First-principles data

Compound, Space group, Case, Functional, Remark, Total spin magnetic moment of the cell [Bohr magnetons], max. atomic spin moment ms [Bohr magnetons]
Zn6CdO7, No. 5, "N on the O site (N_O) (site 1 of 4), 14.3% N substitution", LDA, -, 0.994, 0.369
ordered In0.875Ga0.125P0.5As0.5, No. 160, "neutral P vacancy (V_P) (site 1 of 4), calculated in a cell of 48 atoms", vdW-DF, "doubtful: the moment doesn't fit the electron count, so bands are partly filled on this k-mesh", 0.869, 0.158
Al2V2O7, C2/c, "neutral O vacancy (site 3 of 4), 44-atom cell", PBEsol, -, 10, 1.185
HgLi2Br4, No. 111, "Ga on the Hg site (Ga_Hg), 1 in every 4 substituted", r2SCAN, doubtful, 0.407, 0.054
TaLaBa2O6, No. 148, "Cs on the Ba site (Cs_Ba), 25% Cs substitution", N12, -, 0.998, 0.126
monoclinic barium carbonate, No. 11, "neutral Cu in an interstitial position (Cu_i), calculated in a cell of 40 atoms", r2SCAN+rVV10, -, 1, 0.305
KRb2OCl, No. 63, "neutral Rb vacancy (V_Rb), calculated in a cell of 30 atoms", r2SCAN+rVV10, -, 1, 0.315
CuKS, No. 194, "Ba on the K site (Ba_K), 1 in every 8 substituted", LDA, doubtful, 0.000, 0.000
VLi2GeO5, No. 129, "Bi on the Ge site (Bi_Ge), 1 in every 4 substituted", PBEsol+U, -, 3.001, 0.805
CsCl2, No. 139, "Ba on the Cs site (Ba_Cs), 1 in every 10 substituted", LDA, -, 1, 0.451
Ta2AlLaO8, No. 8, "neutral Ta vacancy (V_Ta) (site 2 of 2), calculated in a cell of 48 atoms", SCAN+rVV10, -, 1, 0.696
wurtzite carborundum, -, "Au on the Si site (Au_Si), 6.25% Au substitution", LDA, "doubtful: the moment doesn't fit the electron count, so bands are partly filled on this k-mesh", 1.281, 0.166
Ba2V3O9, P21, "La substituting for Ba (10-fold site), 1 in 4", OFR2, -, 3, 1.407
SnPdS4, No. 12, "P on the S site (P_S) (next to 1 Pd and 2 Sn), 1 in every 36 substituted", r2SCAN+D3(BJ), "doubtful: the moment doesn't fit the electron count, so bands are partly filled on this k-mesh", 0.750, 0.263
Al2Ru, No. 139, "As on the Al site (As_Al), 1 in every 18 substituted", r2SCAN, -, 2, 0.246
SnHfO4, No. 119, "In on the Hf site (In_Hf), 1 in every 5 substituted", WC, -, 1, 0.173